First-principles data

r2SCAN gives Sb3Se2 (space group R-3m, No. 166) (lattice parameters set to Sb3Te2 values) (remark: doubtful: a control may not isolate what it is meant to, or may not be quite as described; without LO-TO splitting) a highest zone-center phonon of 184 cm-1.
PBEsol predicts that VTaTi2Ge2 (space group P-4m2, No. 115) (remark: without LO-TO splitting) has a highest zone-center phonon of 319 cm-1.
rVV10 gives hcp Ar (at a pressure of 8 GPa) (remark: without LO-TO splitting) a highest zone-center phonon of 214 cm-1.
HISS+SOC predicts that Nb2BaO6 (space group C2/m, No. 12) (remark: without LO-TO splitting) has a highest zone-center phonon of 902 cm-1.
PBEsol+D3 predicts that Zn3Te2Cl2 (space group I2_13, No. 199) (remark: without LO-TO splitting) has a highest zone-center phonon of 258 cm-1.
HSE06 gives Ag2MgGeSe4 (space group I-4, No. 82) (uniaxial strain ∥ [100]: +1.6%, transverse dimensions constant) (remark: without LO-TO splitting) a highest zone-center phonon of 273 cm-1.
r2SCAN predicts that LaPdZn2Al (space group Imm2) (remark: without LO-TO splitting) has a highest zone-center phonon of 264 cm-1.
HSE06 gives Au3Hf2Mg (space group P4/mmm, No. 123) (remark: without LO-TO splitting) a highest zone-center phonon of 222 cm-1.
r2SCAN gives CuNiCo (space group P3m1, No. 156) (remark: without LO-TO splitting) a highest zone-center phonon of 268 cm-1.
PBEsol predicts that MoCs2F5 (space group P4/mmm, No. 123) (under biaxial strain of +0.75% in the (001) plane) (remark: not the ground state; without LO-TO splitting) has a highest zone-center phonon of 499 cm-1.
r2SCAN gives Zn3PbSe2Te2 (space group Cm, No. 8) (lattice parameters set to CdZn3Se2Te2 values) (remark: without LO-TO splitting) a highest zone-center phonon of 227 cm-1.
HSE06 predicts that AuBa2O3 (space group Immm, No. 71) (remark: without LO-TO splitting) has a highest zone-center phonon of 511 cm-1.
PET-OMAD-S (machine-learned potential) gives TaTiN2 (space group P-62m) (remark: without LO-TO splitting) a highest zone-center phonon of 640 cm-1.
PBEsol gives GaAuZr (space group F-43m, No. 216) (remark: without LO-TO splitting) a highest zone-center phonon of 197 cm-1.
PET-MAD-S 1.6 (machine-learned potential) predicts that AlSrF6 (space group Fm-3m, No. 225) (remark: without LO-TO splitting) has a highest zone-center phonon of 596 cm-1.
PET-OMat-S (machine-learned potential) predicts that SnTi3O8 (space group P-43m, No. 215) (remark: without LO-TO splitting) has a highest zone-center phonon of 741 cm-1.
PBEsol gives Ga3Os (space group P4_2/mnm, No. 136) (at a pressure of 9 GPa) (remark: without LO-TO splitting) a highest zone-center phonon of 337 cm-1.
r2SCAN gives full-Heusler FeCo2Si (-3.6% [001] uniaxial strain) (remark: without LO-TO splitting) a highest zone-center phonon of 349 cm-1.
r2SCAN gives MnMgO3 ilmenite (remark: not the ground state; without LO-TO splitting) a highest zone-center phonon of 697 cm-1.
PET-OMat-S (machine-learned potential) gives ordered BeGeP1.5As0.5 (space group C2, No. 5) (remark: without LO-TO splitting) a highest zone-center phonon of 591 cm-1.
PET-MAD-S 1.6 (machine-learned potential) gives ordered Cd0.2Hg0.8S0.8Se0.2 (space group R3m, No. 160) (remark: without LO-TO splitting) a highest zone-center phonon of 277 cm-1.
PET-OMat-S (machine-learned potential) gives Sn2Co2Ni (space group P-6m2, No. 187) (remark: not the ground state; without LO-TO splitting) a highest zone-center phonon of 269 cm-1.
r2SCAN gives NH4At (space group Imm2, No. 44) (+2% biaxial strain in (001), no Poisson relaxation) (remark: without LO-TO splitting) a highest zone-center phonon of 3422 cm-1.
PBEsol gives AlCuSTe (space group Cc, No. 9) (+3% biaxial strain in (001), no Poisson relaxation) (remark: without LO-TO splitting) a highest zone-center phonon of 376 cm-1.
B3LYP gives ordered Na0.5Cs0.5LaTe2 (space group P2/m, No. 10) (lattice parameters set to NaLa2TlTe4 values) (remark: without LO-TO splitting) a highest zone-center phonon of 152 cm-1.
optB88-vdW gives Hg2Pb3Se5 (space group R3m, No. 160) (remark: without LO-TO splitting) a highest zone-center phonon of 167 cm-1.
PBEsol gives LiSi2P3 (space group Imm2, No. 44) (remark: without LO-TO splitting) a highest zone-center phonon of 519 cm-1.
r2SCAN predicts that ReB2-type RuB2 (space group P63/mmc) (+2% uniaxial strain along [0001]) (remark: without LO-TO splitting) has a highest zone-center phonon of 672 cm-1.
HSE06 gives GeSi5C5Sn (space group P3m1, No. 156) (remark: without LO-TO splitting) a highest zone-center phonon of 892 cm-1.
SevenNet-l3i5 (machine-learned potential) predicts that KClF2 (space group R-3m, No. 166) (remark: without LO-TO splitting) has a highest zone-center phonon of 472 cm-1.
PET-OMAD-S (machine-learned potential) gives ordered Hf0.5Zr0.5Mo (space group P4/mmm, No. 123) (remark: without LO-TO splitting) a highest zone-center phonon of 207 cm-1.
BEEF-vdW gives AlRh2Mg (space group P4/mmm, No. 123) (remark: without LO-TO splitting) a highest zone-center phonon of 336 cm-1.